First-principles data

Li₂PbGeSeS₃ (Cm) | HSE06 | average nearest-neighbor distance around Se (CN = 3): 2.502 Å | average nearest-neighbor distance around S (CN = 3): 2.378 Å
Ti₂ZrAl₅ intermetallic (I4/mmm) | EAM (force field) | lowest zone-centre optic mode frequency (negative when imaginary): 67.67 cm^-1